Task: estimate the LAK on r2SCAN geometries result for a Ga atom (neighbours O at 1.82, 1.86, 1.86 and 1.86 Å; nearest metal Zn at 2.97 Å; 4.38 Å from the defect) at an O vacancy (charge +1; the missing O was bonded to 2 In and 1 Zn; nearest metals Zn at 1.9 Å, In at 2.2 Å, In at 2.5 Å, Zn at 2.8 Å and Zn at 3.1 Å) in a-InGaZnO₄ model prepared by cooling at 270 K/ps (remark: a learned potential made the glass; this form is never the stable one in HSE06).
Answer: s-orbital spin population in the atom's PAW sphere 0.002 electrons, l = 1 projected spin population in the atom's PAW augmentation sphere 0.002 electrons and d-orbital spin population in the atom's PAW sphere 0.002 electrons